[hybrid DFT (HSE06)] Fe2PuCl8 (No. 12): calculated VBM–CBM gap = 0.63 eV